r2SCAN+rVV10 gives the (010) surface of Nd2InTe (Cmcm) a surface energy of 0.55 J/m^2. DFT (r2SCAN) predicts that a Ru2O5(3 1 0) slab (C2/c) has a surface energy of 1.17 J/m^2. r2SCAN+rVV10 predicts that an In2MoO6(01-11) slab (P321) has a surface energy of 1.20 J/m^2. r2SCAN+D4 predicts that the (010) surface of TaMoS4 (Pm) has a surface energy of 1.27 J/m^2. DFT (r2SCAN) predicts that a ZrMoSi(1 1 2) slab (Pnma) has a surface energy of 2.38 J/m^2. DFT (r2SCAN) gives the (10-2) surface of Cu5GeO4 (P21/c) a surface energy of 0.52 J/m^2. r2SCAN+rVV10 predicts that the (11-20) surface of InAlSe3 (P61) has a surface energy of 0.51 J/m^2. DFT (r2SCAN) gives a Cu3Mg2SbO6(10-11) slab (R-3c) (remark: may be polar) a surface energy of 1.36 J/m^2. DFT (r2SCAN) predicts that a Sc3Cu4Ge4(0 1 1) slab (Immm) has a surface energy of 1.44 J/m^2. DFT (r2SCAN) gives an YGa31O48(1 1 1) slab (P1) a surface energy of 1.45 J/m^2. DFT (r2SCAN) predicts that a LiNd2Si2(2 0 1) slab (P4/mbm) has a surface energy of 1.03 J/m^2. DFT (r2SCAN) predicts that a Ba8Zn15BeO24(1 1 0) slab (Fmm2) has a surface energy of 1.01 J/m^2.